a freestanding Hf0.5Zr0.5O2 membrane with (011) faces and 8 cation layers, derived from the polar oIII polymorph (Pca2_1) (spontaneous polarization along c, Hf/Zr/Hf/Zr plane sequence, 3 H2O/37 Å² adsorbed on each face, 1 H⁺/37 Å² shifted from the + face to the − face) was studied in r2SCAN on r2SCAN+rVV10 geometries (remark: not checked against measurements; sensitive to the arrangement of H), where its vacuum-level shift on going from the negatively to the positively polarised face equals 0.83 eV.

a freestanding ZrO2 membrane with (101) faces and 8 cation layers, derived from the polar oIII polymorph (Pca2_1) ([001] polar axis, NH groups replacing oxygen one for one, 3 per 37 Å² on each face, face polarity from the unrelaxed cut) was studied in r2SCAN on r2SCAN+rVV10 geometries (remark: not checked against measurements; the film left that phase as it relaxed, and what it became depends on the search; sensitive to the arrangement of H), where its vacuum-level shift on going from the negatively to the positively polarised face equals 0.00 eV.